First-principles data

When Ag2AlGaSe4 (I-4) is calculated with DFT (r2SCAN), the computed band-gap energy is 1.28 eV.
When Pt3Rh (Pm-3m, #221) (+2.4% biaxial (001) strain at constant perpendicular cell length) is calculated with DFT (r2SCAN), the average DOS within approximately ±0.2 eV of the Fermi level is 1.832 states/eV per atom, the average band velocity magnitude at E_F is 3.324 10⁵ m/s, the E_strain is 29.45 meV per atom and the mean in-plane normal stress in the tension-positive convention is 12.21 GPa.
We ran rVV10 on C2H10N2O5 (P21212) (at 2 GPa) and found that its conduction-band effective mass is 1.68 mₑ.
When Si10TaV2W2 (I4/mmm, #139) is calculated with DFT-PBEsol, the average DOS within approximately ±0.4 eV of the Fermi level is 0.286 states/eV per atom.
When F6Mo (Im-3m, #229) (at 6 gigapascals) is calculated with vdW-DF (remark: doubtful), the directionally averaged hole effective mass (harmonic mean) is 4.870 mₑ.
We ran hybrid DFT (HSE06) on YInCO (P63mc) and found that its computed smallest direct gap is 1.948 eV and its median optical transition energy is 5.814 eV.
We ran PET-OMat-S (machine-learned potential) on TaFeNi2 (Amm2) and found that its min. optical phonon freq. at Γ (imag. as negative) is 77.09 1/cm.
When Nb4GaC2P (P-6m2) (at 3 GPa) is calculated with rSCAN, the average DOS within approximately ±0.2 eV of the Fermi level is 0.355 states/eV per atom.
When C2SiTi6 (P-6, #174) is calculated with hybrid DFT (HSE06), the average DOS within approximately ±0.2 eV of the Fermi level is 0.278 states/eV per atom.
When Nb6PbSe16 (Amm2, #38) is calculated with TASK, the computed band-gap energy is 0.00 eV.
When Rb2PbTe2 (Ibam) is calculated with AK13 (remark: doubtful), the directionally averaged hole effective mass (harmonic mean) is 2.943 mₑ.
When CaF6Mn (R-3, #148) is calculated with DFT-PBEsol, the stiffness matrix element C44 is 28.65 GPa, the maximum local spin moment is 2.683 μB, the polycrystalline longitudinal elastic wave velocity v_l is 3.279 km s⁻¹, the polycrystalline shear wave velocity is 2.264 km s⁻¹ and the θ_D from elastic constants is 301.8 K.
We ran SevenNet-l3i5 (machine-learned potential) on C4Ta2WZr (C2/m, #12) and found that its formation energy is -0.50 eV/atom.
We ran hybrid DFT (HSE06) on chalcopyrite CdP2Sn (I-42d, #122) and found that its cell volume per atom is 25.5 Å³/atom.
When Ga2S5Sb2Se (C2, #5) is calculated with DFT-PBEsol, the min. optical phonon freq. at Γ (imag. as negative) is 34.61 1/cm.
We ran DFT (r2SCAN) on GeS2Sc2Te2 (Imm2, #44) (uniaxially strained by +1.5% along [010]) and found that its cell volume per atom is 25.5 Å³/atom.
We ran GAM on Cu4NiSr (P-6m2, #187) and found that its average DOS within approximately ±0.2 eV of the Fermi level is 0.362 states/eV per atom.
When Cs2F5Ni (P4/mmm, #123) is calculated with PET-OMat-S (machine-learned potential), the θ_D from elastic constants is 216.7 K.
When Ag3Ba2NiSi2 (P3m1, #156) is calculated with MACE-MPA-0 (machine-learned potential), the bulk elastic modulus is 50 GPa.
We ran DFT-PBEsol on Ge2Rh (Fm-3m, #225) and found that its formation energy is -0.36 eV/atom.
When Pb3SSe2 (P-3m1, #164) (-1.5% (0001) biaxial strain) is calculated with PET-MAD-S 1.6 (machine-learned potential) (remark: without LO-TO splitting), the top zone-centre optical mode is 200 1/cm.
When SiW (P213, #198) (+4.5% axial strain along [111] at fixed cross-section) is calculated with PET-MAD-S 1.6 (machine-learned potential), the E_strain is 34.28 meV per atom and the uniaxial stress (tension positive) is 16.68 GPa.
When chalcopyrite InLiTe2 is calculated with DFT (r2SCAN), the bulk elastic modulus is 26 GPa.
We ran DFT (r2SCAN) on Cu2GaZr (P63/mmc, #194) and found that its length of lattice vector a is 4.170 Å, its c-axis length is 8.041 Å, its mass per unit volume is 7.902 g/cm3 and its mean NN distance is 2.568 Å.